First-principles data

ZrSi2 (space group Cmcm), Ni diffusion via vacancies, substitutional on the Si site, bound to V_Si, lattice parameters c < a < b
functional: PBEsol on r²SCAN geometries
remark: not checked against measurements; activation energies built on it missed their lab check
migration barrier (along [001]): 0.96 eV
upper bound on the migration barrier (within the (010) plane): 1.12 eV
upper bound on the migration barrier (in all three dimensions): 1.82 eV
top of the highest hop in which the guest moves (above the lowest guest-vacancy pair): 0.94 eV

Hf (space group P63/mmc), Os migration by the vacancy mechanism, on Hf's site, paired with a vacancy of Hf
functional: RPBE on r²SCAN geometries
remark: not checked against measurements
migration barrier (within the (001) plane): 0.93 eV
upper bound on the migration barrier (in all three dimensions): 1.09 eV
top of the highest hop in which the guest moves (above the lowest guest-vacancy pair): 0.93 eV
solute-vacancy binding energy (positive if they attract): 0.17 eV

NbSi2 (space group P6_222), W diffusion via vacancies, occupying the Nb lattice site, associated with a missing Nb atom
functional: optB86b-vdW on r²SCAN geometries
remark: not checked against measurements; activation energies built on it missed their lab check
migration barrier (in all three dimensions): 5.19 eV
top of the highest hop in which the guest moves (above the lowest guest-vacancy pair): 5.19 eV

OsAl (space group Pm-3m), Sb migration by the vacancy mechanism, on Al's site, paired with a vacancy of Al
functional: r²SCAN
remark: not checked against measurements; an upper bound; activation energies built on it missed their lab check
migration barrier (in all three dimensions): 4.21 eV
top of the highest hop in which the guest moves (above the lowest guest-vacancy pair): 4.02 eV

WC (space group P-6m2), Ge migration by the vacancy mechanism, on W's site, paired with a vacancy of W
functional: optB86b-vdW on r²SCAN geometries
remark: not checked against measurements; activation energies built on it missed their lab check
migration barrier (within the (001) plane): 3.49 eV
upper bound on the migration barrier (in all three dimensions): 4.12 eV
top of the highest hop in which the guest moves (above the lowest guest-vacancy pair): 0.35 eV

the V vacancy on Si-terminated C40 VSi2(10-12), ideal cut, lowest-energy termination
functional: GGA-PBEsol
remark: the same calculation in r2SCAN missed its lab check on pure metals' adatoms; its lowest form is Si vacancy plus Si on V's site; a lower path may exist; uses lower magnetic states in which it wasn't relaxed; this ideal face wouldn't be stable in equilibrium
migration barrier (along [010]): 3.50 eV
activation energy of diffusion, formation plus migration (along [010], stoichiometric crystal at 300 °C): 4.48 eV
migration barrier counted from the lowest metastable state on its path (along [010]): 3.01 eV
migration barrier (across [010]): 3.89 eV
activation energy of diffusion, formation plus migration (across [010], stoichiometric crystal at 300 °C): 4.87 eV
migration barrier counted from the lowest metastable state on its path (across [010]): 3.33 eV

diffusion of the interstitial C along the coincidence interface of Si-terminated NiSi2(111) with Ti-terminated TiN(111), matched at 7:12 surface cells, rotated by 10.9°, TiN strained by -2.8% and -2.8%
functional: r²SCAN
remark: this method missed its lab check; an idealized interface
migration barrier (along [-101]): 0.97 eV
migration barrier (along [1-21]): 0.97 eV
migration barrier in the easiest direction minus the bulk's: 0.40 eV
migration barrier in the easiest direction minus the bulk's, plus the segregation energy: -1.99 eV

NbB2 (space group P6/mmm), Rh diffusion via vacancies, occupying the Nb lattice site, associated with a missing Nb atom
functional: optB86b-vdW on r²SCAN geometries
remark: not checked against measurements; activation energies built on it missed their lab check
migration barrier (within the (001) plane): 4.55 eV
upper bound on the migration barrier (in all three dimensions): 7.81 eV
top of the highest hop in which the guest moves (above the lowest guest-vacancy pair): 1.47 eV

diffusion of the interstitial O in bulk CoSi2
functional: r²SCAN
remark: this method missed its lab check
migration barrier: 1.15 eV

AlV2C (space group P6_3/mmc), interstitial Ti diffusion
functional: r²SCAN
remark: not checked against measurements
migration barrier (within the (001) plane): 1.41 eV
upper bound on the migration barrier (in all three dimensions): 4.10 eV
solution energy at the highest saddle (against bulk Ti): 5.00 eV
energy of the true interstitial above the lowest form, where it takes a host atom's site: 0.84 eV
migration barrier as a true interstitial, never resting on a host atom's site: 0.82 eV

Mo2C (space group Pbcn), interstitial In diffusion, lattice constants a < c < b
functional: PBEsol on r²SCAN geometries
remark: not checked against measurements
migration barrier (along [001]): 0.55 eV
migration barrier (in all three dimensions): 1.82 eV
solution energy at the highest saddle (against bulk In): 8.33 eV

diffusion of the O self-interstitial along the (011) twin boundary in monoclinic HfO2, charge state -2
functional: DD-PBE0
remark: the same calculation in r2SCAN missed its lab check; no finite-size charge correction; the two grains differ in potential
migration barrier (along [100]): 1.09 eV
migration barrier (in the plane, perpendicular to [100]): 1.09 eV
migration barrier in the easiest direction minus the bulk's: 0.86 eV

Nb4N3 (space group I4/mmm), Au migration by the interstitial mechanism
functional: r²SCAN
remark: not checked against measurements
migration barrier (within the (001) plane): 3.42 eV
upper bound on the migration barrier (in all three dimensions): 4.00 eV
solution energy at the highest saddle (against bulk Au): 8.67 eV

Os (space group P63/mmc), Na migration by the vacancy mechanism, on Os's site, paired with a vacancy of Os
functional: r²SCAN
remark: not checked against measurements
migration barrier (within the (001) plane): 3.02 eV
upper bound on the migration barrier (in all three dimensions): 3.14 eV
top of the highest hop in which the guest moves (above the lowest guest-vacancy pair): 0.69 eV
solute-vacancy binding energy (positive if they attract): 0.47 eV

TaSi2 (space group P6_222), interstitial Nb diffusion
functional: r²SCAN
remark: not checked against measurements
migration barrier (along [001]): 1.09 eV
migration barrier (in all three dimensions): 1.18 eV
solution energy at the highest saddle (against bulk Nb): 6.44 eV

θ-TaN (space group P-6m2), P migration by the vacancy mechanism, path: the lowest for long-range travel within one plane, on N's site, paired with a vacancy of N
functional: r²SCAN
remark: a doubtful electronic state; not checked against measurements
migration barrier: 5.09 eV